According to r2SCAN, the neutral B self-interstitial in Co21Fe2B6 (space group Fm-3m) (supercell size: 29 atoms) has a density of states within about 0.4 eV of the Fermi level of 0.838 states/eV per atom, a spin polarisation near the Fermi level of -54.63 %, a net spin moment of the cell of 33.88 μB and a largest spin moment on one atom of 3.146 μB. At the r²SCAN+rVV10 level, Sn incorporated on the Sb sublattice (7-fold site) in Ir3Ge7-type Mo3Sb7 (Sn doping level: 7.14%) shows a density of states within about 0.4 eV of the Fermi level of 0.863 states/eV per atom. According to r2SCAN, Ir2PtNiSi4 (space group Pm) has a density of states within about 0.4 eV of the Fermi level of 0.188 states/eV per atom. At the r2SCAN level, Ba5Si3 (space group P4/ncc) (remark: doubtful: the average over energy may be far from the value at the Fermi level itself, and can even change the other way) shows a density of states within about 0.4 eV of the Fermi level of 0.490 states/eV per atom.